crystal & space group & system & method & remark & principal HFCC A(⁷³Ge), smallest in magnitude [MHz] & principal HFCC A(⁷³Ge), intermediate in magnitude [MHz] & largest-magnitude principal value of the ⁷³Ge hyperfine tensor [MHz] \\
\hline
zinc-blende Si0.5Ge0.5 & F-43m & C(i), an ordered alloy, charge +1, spin 1/2, about C2v symmetry, nucleus: Ge with 4 Si at 2.38 to 2.40 Å, 3.33 Å from the atom with the most spin, mean of 4 alike & HSE & sensitive to the k-mesh; rough, as it's sensitive to the k-mesh; the isotropic part lacks core polarization & -9.47 & -9.73 & -16.7 \\
α-quartz GeO2 & P3121 & vacancy of O next to a vacancy of O, charge -1, spin 1/2, about C2 symmetry, nucleus: Ge with 3 O at 1.80 to 1.82 Å, 2.74 Å from the atom with the most spin, mean of 2 alike & HSE & the isotropic part lacks core polarization & -416 & -417 & -435 \\
alpha-Ge & - & N(Ge), at the measured lattice, charge 0, spin 1/2, about C3v symmetry, nucleus: Ge with 4 Ge at 2.45 to 2.48 Å, 4.21 Å from the atom with the most spin, mean of 6 alike & HSE & probably depends on the cell's size; sensitive to the k-mesh; rough, as it's sensitive to the k-mesh; the isotropic part lacks core polarization & -13.4 & -13.8 & -15.4 \\
beta-Si3N4 & P63/m & Ge on Si's site next to interstitial H, charge 0, spin 1/2, about Cs symmetry, nucleus: Ge with 3 N at 1.85 to 1.88 Å, part of the defect and with the most spin & HSE & this charge is never the stable one; the isotropic part lacks core polarization & -530 & -530 & -595 \\
quartz (SiO2) & P3_221 & (Ge(Si) + Ge(Si)) complex, charge -1, spin 1/2, about C1 symmetry, nucleus: Ge with 4 O at 1.72 to 1.75 Å, part of the defect, 2.87 Å from the atom with the most spin & HSE & this charge is never the stable one; the isotropic part lacks core polarization & 1.58 & 2.18 & 2.97 \\